formula  symmetry  method  calculated band gap [eV]
W3SnSe5Te3  P3m1  DFT (LDA)  0.00
Ga2CuPS2  I-4m2  hybrid DFT (HSE06)  1.59